Calculated properties

a-InGaZnO (In:Ga:Zn = 2:2:1), O atom (neighbours Ga at 1.88 Å (which has 4 O), Ga at 1.90 Å (4 O), In at 2.12 Å (6 O)), quenched sample no. 7, free of defects, convolved with a 1 eV broadening function, energies calibrated on the observed peak of ZnO by LAK with a full core hole on r2SCAN geometries (remark: not checked against measurements; a learned potential made the glass) => cross section at the 1st of 3 maxima in the O K-edge NEXAFS spectrum 1.20 Mb, O K-edge absorption cross section at the 2nd of 3 peaks 0.94 Mb, photoabsorption cross-section σ at the 3rd of 3 O K-edge peaks 0.35 Mb
4H-SiC, vanadium-on-Si substitution adjacent to a vacant Si site, Si(h) and Si(k) sites, total magnetization 1 μ_B (q = 0) and 2 μ_B (q = -1) by HSE06 (remark: the same atoms are lower as another defect; the spin is unsure; may be a broken-symmetry spin state; from an extrapolated curve; such barriers missed their lab check, and real ones can be far lower) => ΔE_b for electron capture, q = 0 (classical, from potential energy curves along the configuration coordinate) 1.96 eV
gallium nitride (GaN), Li-Mn pair (Li_Ga–Mn_Ga), charge 0, spin 1, about Cs symmetry, nucleus: Ga with 4 N at 1.87 to 2.04 Å, 3.21 Å from the atom with the most spin, mean of 2 alike by DD-PBE0 on HSE06 geometries => ⁶⁹Ga nuclear quadrupole coupling eQV_zz/h -28.6 MHz, Voronoi atomic spin population ρ 0.007 electrons
a regular Ge-Ge bond near the interface of nitrided GeO2 on Ge(001), 1.1 Å into the Ge from interface 2, at a site bonded to 3 Ge + 1 N by HISS (remark: one site in one model; one charge is only metastable; its rebonding leaves an atom further out short of a bond; the same calculation in HSE06 missed its lab check) => defect level (+1/0) above E_V of germanium -1.26 eV
zinc-blende GaAs in F-43m, interstitial Ta, charge +2, spin 3/2, about Td symmetry, nucleus: Ga with 4 As at 2.44 to 2.47 Å, 6.22 Å from the atom with the most spin, mean of 12 alike by HSE06 (remark: the isotropic part lacks core polarization) => isotropic hf interaction constant a of ⁶⁹Ga 2.59 MHz, Ga-69 dipolar hyperfine constant A_dip (A∥ = A_iso + 2A_dip) 0.13 MHz
amorphous InGaZnO4 with a surface OH density of 6.9 nm⁻², band of the O-H stretch of hydrogen-bonded OH bonded to Ga and In (one mode per cell) at the reacting site after the step O-H* + O-MoO2Cl* → (O)2MoO2* + HCl (earlier: MoO2Cl2 binds at O-H and loses Cl as HCl), cell area 1.2 nm² by PBEsol (remark: one small patch, and a learned potential made the glass; the product may have lower forms) => average length of the stretching bonds 1.004 Å
clean W(110) surface, band of the symmetric W-C stretch of C bonded to O and three W (one mode per cell) at the reacting site after the step Mo(CO)6 → Mo(CO)5* + CO*, cell area 1.1 nm² by rev-vdW-DF2 (remark: not checked against measurements; the product may have lower forms) => I_IR per cell (E ⊥ surface) 0.1 km/mol
HfO2 in Pca21, Ti on Hf's site next to Zr on Hf's site, charge -2, spin 1, about C1 symmetry, nucleus: O with 1 Zr at 2.03 Å, 1 Hf at 2.04 Å and 1 Ti at 2.15 Å, 2.15 Å from the atom with the most spin by r2SCAN on HSE06 geometries (remark: the electron may be partly the host's own; in a test radical the isotropic part was over 25% off the all-electron value) => isotropic hyperfine parameter a for ¹⁷O 2.16 MHz, ¹⁷O anisotropic HFCC A_aniso (A∥ = A_iso + 2A_aniso) -0.34 MHz
Si40C44H60 model of a-SiC:H at 42 at% H, reaction Si-C + H2S → Si-SH + H-C of one molecule with one Si-C bond, site: one bond selected for low TS energy, length: 1.9 Å, attacked Si neighbours: 4 C, leaving C neighbours: 4 Si, angles to the bond at C: 84°, 104°, 136° by rev-vdW-DF2 on r2SCAN+rVV10 geometries (remark: barely checked against measurements; the glass is a bond-switching model; probably about 0.2 eV too low, to judge by coupled cluster on molecules) => E_TS (vs. free gas + empty glass) 1.32 eV, activation barrier ΔE‡ referenced to the molecule's most stable precursor state at the bond 1.27 eV
α-cristobalite SiO2(101) surface with 4.9 Si-CH3 groups per nm², Ru atom (in O4Ru; bonded to 4 O) of reacted RuO4 (turned into CH3O4Ru (with CH3 from the slab, on Si)), θ = 0.61 nm⁻² by HSE06 ΔSCF on r2SCAN+rVV10 geometries (remark: not checked against measurements; other products may be lower; less sure, as electrons probably drifted into a level that the hole pulls down; less sure for a transition metal in a compound) => ΔBE(Ru 3d5/2) vs. gas-phase RuO4 (reference Ru bonded to 4 O) -4.42 eV
polar orthorhombic ZrO2 (space group 29) with cation-site Nd at 6.25% and compensating O vacancies on 1.56% of the O sublattice, (111) film, 0% biaxial strain, Zr30Nd2O63 SQS cell, homogeneous polarization switching via the tetragonal phase by LDA (remark: not checked against measurements) => polarisation switching barrier 39.4 meV per formula unit, total energy change on polarization reversal with the dopant configuration frozen 27.1 meV per formula unit, P_sp (half the switching charge along c) 49.0 μC/cm2
orthorhombic Hf0.5Zr0.5O2 sandwiched between W(001) electrodes, Hf atom (bonded to 3 O at 2.03 to 2.10 Å, 2 W at 3.12 to 3.29 Å and 1 Hf at 3.39 Å; 2.3 Å from the defect's centre; 2.1 Å into the orthorhombic Hf0.5Zr0.5O2 from the electrode's outer plane that the polarization points towards) at an O vacancy (4.1 Å into the orthorhombic Hf0.5Zr0.5O2 from the electrode's outer plane that the polarization points towards) in a stack by PBEsol ΔSCF on r2SCAN geometries (remark: atoms' shifts narrowly missed their lab check; one small model of the interface; the oxide's binding energies are probably too high) => Fermi-referenced Hf 4f binding energy of the solid minus the vacuum-referenced value for HfF4 gas -9.54 eV
adlayer of NiCp on Ni/Si-terminated NiSi(010) (axes b < a < c), surface cell area 1.73 nm² by rev-vdW-DF2 (remark: not checked against measurements) => mean formation energy per adsorbate at 0.6 per nm², against Ni(s), CH4(g) and H2(g) 3.86 eV, mean formation energy per adsorbate at 1.2 per nm², against Ni(s), CH4(g) and H2(g) 4.19 eV, mean formation energy per adsorbate at 1.7 per nm², against Ni(s), CH4(g) and H2(g) 4.27 eV, mean formation energy per adsorbate at 2.3 per nm², against Ni(s), CH4(g) and H2(g) 4.32 eV, mean formation energy per adsorbate at 2.9 per nm², against Ni(s), CH4(g) and H2(g) 4.42 eV, mean formation energy per adsorbate at 3.5 per nm², against Ni(s), CH4(g) and H2(g) 4.55 eV
the reaction Ir(hfac)(CO)2* → Ir(hfac)(CO)* + CO* on Ir(111) precovered with 4.3 C2H5 per nm², 1.61 nm² cell, hfac: hexafluoroacetylacetonate by r2SCAN+rVV10//rev-vdW-DF2 (remark: the same calculation in rev-vdW-DF2 missed its lab check on clean surfaces' barriers; any barrier to entering the layer is left out) => E_TS − E(gas-phase reactant) -2.17 eV
monoclinic ZrO2 in P21/c, Li on Zr's site, charge -2, spin 1/2, about C1 symmetry, nucleus: Zr with 7 O at 2.03 to 2.25 Å, 2.17 Å from the atom with the most spin by r2SCAN on HSE06 geometries (remark: this charge is never the stable one; the isotropic part lacks core polarization; in a test radical the isotropic part was over 25% off the all-electron value) => ⁹¹Zr anisotropic hyperfine coupling constant b (A∥ = a + 2b) 0.69 MHz
bare Pt(111), ordered monolayer of the carboxylic acid C8H8O2 (R-COOH → RCOO* + ½ H2, R = benzyl), 4.28 molecules per nm², 2 per cell by rev-vdW-DF2 => average number of bonds between adsorbate and surface, N_b 2 per molecule, average distance from the adsorbate's O to the surface Pt atoms it is bonded to 2.11 Å
O vacancy with added 2 H near the interface of SiO2 on Si(001) (model 3), Si side of interface 1, d = 0.3 Å by HSE06 (remark: one site in one model; a metastable level; this method missed its lab check) => defect level (+2/+1) above E_V of silicon 0.21 eV
ZrAl3 in I4/mmm, D023 structure, in tension along [110], other stresses relaxed by PBEsol => σ_true at 1% tensile strain 2.29 GPa, σ_true at 2.5% tensile strain 5.33 GPa, σ_true at 5% tensile strain 9.53 GPa, σ_true at 7.5% tensile strain 12.7 GPa, σ_true at 10% tensile strain 14.8 GPa, σ_true at 12.5% tensile strain 16.2 GPa
HfC in Fm-3m, dissolved Mn, rich limits set by the pure elements or spontaneous vacancies, ignoring other compounds by RPBE on r2SCAN geometries (remark: the same calculation in r2SCAN missed its lab check) => Hf-rich equilibrium activation enthalpy of diffusion via V_C, with its most stable site as the zero of energy 4.47 eV, equilibrium E_a for C-vacancy-assisted diffusion from the ground-state site, C-rich 7.83 eV
bare Cu(100) surface, ordered monolayer of the carboxylic acid C8H8O2 (R-COOH → RCOO* + ½ H2, R = benzyl), packing density 5.26 molecules/nm², 2 per supercell by rev-vdW-DF2 (remark: this kind of calculation missed its lab check) => film thickness from the topmost atom of the uncoated substrate to the topmost atom of the monolayer, ignoring hydrogen 7.5 Å
I adatom on I-precovered (5.6 per nm²), Si-terminated tetragonal WSi2(112), surface cell area 1.24 nm² by rev-vdW-DF2 (remark: the surface itself rearranges; the layer rearranges into a higher form than its reference, and a lower one may exist; the layer has a lower arrangement that the search missed; may include a further rebuilding of the surface) => net Bader charge of the adsorbate -0.42 e, work function change upon adsorption, ΔΦ -0.13 eV, wavenumber of the stiffest harmonic adsorbate mode 132 cm^-1
interstitial H in amorphous In-Sn-Zn oxide (In:Sn:Zn = 1:1:1), mean over O sites bonded to 1 In + 2 Sn by r²SCAN (remark: a learned potential made the glass; not checked against measurements) => energy referenced to the average over O sites, charge +1 0.13 eV
non-crystalline In-Zn oxide of metal composition In:Zn = 5:1, In atom (bonded to 5 O; 3.08 Å from the defect) at an O vacancy holding one H (charge -1; as H on metal; the missing O was bonded to 3 In; nearest metals In at 1.8 Å, In at 2.1 Å, In at 2.4 Å, In at 3.4 Å and In at 3.6 Å) by HSE06 on r2SCAN geometries (remark: such values missed their lab check, which had only other elements; a learned potential made the glass; it may ionize in a larger cell; metals trap two of the electrons, and in HSE06 such forms are almost never as stable as charge +1) => indium-115 quadrupolar coupling C_Q -166 MHz
polar orthorhombic HfO2 (space group 29) with cation-site Gd at 6.25% and compensating O vacancies on 1.56% of the O sublattice, coherent with the (001) plane of the polar phase at -1% biaxial strain, in its own most stable orientation, one SQS supercell (Hf30Gd2O63) by PBEsol (remark: not checked against measurements) => short lattice constant of the pseudocubic cell 4.986 Å, intermediate axis length of the pseudocubic unit cell 5.109 Å, max(a_pc, b_pc, c_pc) 5.194 Å
Ge at the Cu(111)/TiN(111) coincidence interface with Ti-terminated TiN, one solute atom per 0.66 nm², with TiN strained -2.4% and -2.4% to fit a 4:3 surface-cell match at 30° rotation by r²SCAN (remark: not checked against measurements; an idealized interface, with no sites tried inside the TiN) => E_seg at the most favorable segregation site, relative to a substitutional site in bulk Cu (negative if bound) -0.57 eV
reconstructed clean C54-TiSi2(001) after adsorption of 7.7 O per nm², 1.57 nm² surface cell by r2SCAN+rVV10 (remark: a rebuilt layer, which a real surface needn't reach) => work function 4.82 eV, change in work function from the unmodified surface 0.32 eV
hexagonal La2O3, Ni-on-La substitution, charge -1, spin 1, about C3v symmetry, nucleus: Ni with 4 O at 2.00 to 2.03 Å, part of the defect and with the most spin by PBEsol on HSE06 geometries (remark: transition-metal guests' couplings missed their lab check; the orbital term is left out, and may be large) => ⁶¹Ni anisotropic hyperfine coupling (A_∥ − A_iso)/2 1.07 MHz
single Ni adatom at a square-microfacet (A-type) step on the Re(0001) surface by RPBE (remark: the same calculation in r2SCAN+rVV10 missed its lab check on barriers) => terrace hopping barrier, upper terrace 0.358 eV, barrier to adatom hopping along the ascending step edge, on the lower terrace side 0.871 eV, E_a for step descent by hopping (initial state at the upper step edge) 0.543 eV, Ehrlich–Schwoebel barrier for hopping (step-descent saddle energy minus terrace saddle energy) 0.196 eV, interlayer diffusion barrier by the exchange (push-out) mechanism, from the upper step edge 0.778 eV, E_ES (exchange), descent saddle relative to terrace saddle 0.431 eV
aluminum nitride (AlN), Fe-on-Al substitution, charge +1, spin 2, about C3v symmetry, nucleus: Al with 4 N at 1.88 to 1.94 Å, 3.06 Å from the atom with the most spin, mean of 3 alike by r2SCAN on HSE06 geometries (remark: the isotropic part lacks core polarization) => ²⁷Al isotropic hyperfine coupling constant 2.47 MHz, ²⁷Al dipolar hyperfine coupling b (A_∥ = a_iso + 2b) 0.68 MHz
decomposition of surface-bound Al(CH3)F2 to surface-bound AlF2 and CH3 on aluminum-terminated Ni2Al3(10-11) by harmonic transition-state theory on r2SCAN+rVV10//rev-vdW-DF2 (remark: the same calculation in rev-vdW-DF2 missed its lab check on barriers) => 200 °C forward rate constant, log10(k/s⁻¹) 3.2, 300 °C forward rate constant, log10(k/s⁻¹) 4.9, 400 °C forward rate constant, log10(k/s⁻¹) 6.0, log₁₀(k_−1/s⁻¹), reverse step, per site with θ = 1 for each reacting adsorbate, T = 300 °C 8.3, reactive sticking coefficient at 300 °C (log10) 0.0
Ca-doped InAs (F-43m, 5.6×10²⁰ cm⁻³, 3.12% of In sites substituted), non-SOC calculation, ordered array of charge-neutral dopants, undoped r2SCAN+rVV10 cell parameters by LAK on r2SCAN geometries (remark: the same calculation in HSE06 missed its lab check) => calculated ΔE_g (undoped host, same hole density, jellium background) 0.005 eV, optical bandgap increase of the undoped host with as many holes in a homogeneous neutralizing background 0.357 eV, optical mass of the pristine host at the same hole density with compensating jellium 0.492 mₑ, unscreened ħω_p (undoped host, same hole concentration in jellium) 1.25 eV
cubic SrTiO3 in Pm-3m, Ir-on-Sr substitution by G₀W₀@r2SCAN + r2SCAN relaxation energies (remark: spin-orbit coupling matters here, and is left out; less sure for a partly filled d or f shell; a charge may not be stable; the host's gap is unsure; not converged with the cell's size; not checked against measurements) => transition level ε(3+/2+) measured from the VBM 1.19 eV, transition level ε(2+/+) measured from the VBM 1.40 eV